DFT results

We ran r²SCAN on monoclinic CuNb2O6 and found that its E_form is -2.42 eV/atom.